Calculated properties

Q: What does PET-MAD-S 1.6 (machine-learned potential) give for Cd substituting for Ga in Sc5Ru4Ga in P4/mmm (1 in 4)?
A: The substitution energy is 0.77 eV.

Q: What does HSE06 give for Cu substituting for Mg in CaMgTi2O6 in R3 (1 in 4) (remark: doubtful: it includes the strain energy of another functional's geometry)?
A: The substitution energy is 4.88 eV.

Q: What does PBEsol give for Si-site Sb (Sb_Si) (site 1 of 4) in O2Si in #1 (1 of 16 replaced)?
A: The substitution energy is 6.25 eV.

Task: estimate the OFR2 result for La substituting for Zr in AlB2-type ZrB2 in P6/mmm (1 in 8).
Answer: substitution energy 3.69 eV

Q: What does PBEsol give for Te substituting for Sb (site 2 of 2) in La4Sb3Bi in I4/mmm (1 in 12)?
A: The substitution energy is -1.09 eV.

Task: estimate the HSE06 result for Cd substituting for Ga (site 4 of 4) in InGa4Al3As8 in Pm (1 in 16) (remark: doubtful: it includes the strain energy of another functional's geometry).
Answer: substitution energy 1.47 eV

Q: What does PBEsol give for Rb substituting for Sr (6-fold site) in Sr3SiO5 in P4/ncc (1 in 12)?
A: The substitution energy is 4.42 eV.

Task: estimate the r2SCAN+rVV10 result for Co-site Fe (Fe_Co) (site 4 of 5) in Co5Pt7 in #8 (1 of 15 replaced) (remark: doubtful: it includes the strain energy of another functional's geometry).
Answer: substitution energy -0.30 eV

Task: estimate the PBEsol result for Al-site Ga (Ga_Al) (next to 5 Al, 4 Ni, 4 Ru and 1 Ti) in Al2NiRu2Ti in #99 (1 of 8 replaced).
Answer: substitution energy 0.47 eV

Task: estimate the PBEsol result for Ra-site La (La_Ra) in As3Ra in #12 (1 of 8 replaced) (remark: doubtful: the cell isn't fully relaxed).
Answer: substitution energy -0.31 eV

Task: estimate the r²SCAN result for Co-site Ni (Ni_Co) in CoMo3 in #223 (1 of 8 replaced) (remark: doubtful: it includes the strain energy of another functional's geometry).
Answer: substitution energy -0.14 eV

Task: estimate the PBEsol result for P substituting for Si (site 4 of 7) in SnSi7 in Pmm2 (1 in 28) (remark: doubtful).
Answer: substitution energy 0.25 eV